Calculated properties

Q: What does r²SCAN+rVV10 give for a film of cubic TaIr3 (110) on tetragonal Bi2O2Se (103)?
A: The shortest distance across is 2.06 Å and the interface dipole is 0.182 eV.

Task: estimate the r²SCAN+rVV10 result for a film of fluorite-type NiSi2 (110) on tetragonal CdGeAs2 (100).
Answer: shortest distance across 2.31 Å and interface dipole 0.223 eV

Q: What does r²SCAN+rVV10 give for P63/mmc Dy(0001) on Pnma GeSe(100)?
A: The shortest distance across is 2.79 Å and the interface dipole is -0.325 eV.

Task: estimate the r²SCAN+rVV10 result for a film of rhombohedral RbLaS2 (10-14) on monoclinic B4C (010).
Answer: shortest distance across 1.88 Å and interface dipole -1.48 eV

Task: estimate the r²SCAN+rVV10 result for a film of cubic HfRu (111) on orthorhombic InSbS3 (001).
Answer: shortest distance across 2.35 Å and interface dipole -0.338 eV

Q: What does r²SCAN+rVV10 give for Fm-3m Cu(110) on Pm-3m Ca3SnO(110)?
A: The shortest distance across is 2.48 Å and the interface dipole is 2.25 eV.

Task: estimate the r²SCAN+rVV10 result for a film of bcc W (110) on MoSi2-type OsAl2 (101), fit 3.
Answer: shortest distance across 2.48 Å and interface dipole 0.785 eV

Task: estimate the r²SCAN+rVV10 result for a film of orthorhombic Cu2GeTe3 (010) on rhombohedral InGaZnO4 (11-20).
Answer: shortest distance across 1.95 Å and interface dipole 0.0613 eV